Simulation summary

- RbPtPaS3 (space group Cmcm): r2SCAN+rVV10 average Bader charge of Rb 0.82 e, average Bader charge of Pt -0.25 e, average Bader charge of Pa 2.21 e, average Bader charge of S -0.93 e
- AgIn (space group P-6m2): DFT-r2SCAN average Bader charge of Ag -0.20 e, average Bader charge of In 0.20 e
- C16H20Mo6N6NiO22 (space group P-1): r2SCAN+rVV10 average Bader charge of Ni 1.40 e, average Bader charge of Mo 2.78 e, average Bader charge of C 0.25 e, average Bader charge of O -1.03 e, average Bader charge of N -0.97 e, average Bader charge of H 0.31 e
- SrYMgIn (space group P4mm): DFT-r2SCAN average Bader charge of Sr 1.22 e, average Bader charge of Y 1.23 e, average Bader charge of Mg -0.69 e, average Bader charge of In -1.76 e
- Sr2BiSbO6 (space group P21/c): DFT-r2SCAN average Bader charge of Sr 1.63 e, average Bader charge of Bi 1.96 e, average Bader charge of Sb 3.00 e, average Bader charge of O -1.37 e
- PbAu2Cl8 (space group I422): r2SCAN+rVV10 average Bader charge of Pb 1.37 e, average Bader charge of Au 0.87 e, average Bader charge of Cl -0.39 e
- Li2CoGeS4 (space group Pc): DFT-r2SCAN average Bader charge of Li 0.89 e, average Bader charge of Co 0.96 e, average Bader charge of Ge 1.44 e, average Bader charge of S -1.04 e
- Cs3Ag2O4 (space group Cmcm): DFT-r2SCAN average Bader charge of Cs 0.83 e, average Bader charge of Ag 0.89 e, average Bader charge of O -1.07 e